tetragonal Ca5Zn2Bi (space group No. 140) | DFT (r2SCAN) | B0: 31 GPa
hexagonal Li2Ba2SbP (space group No. 187) | r²SCAN+rVV10 | conduction-band effective mass parallel to the ab plane: 0.35 mₑ | c-axis electron effective mass: 0.84 mₑ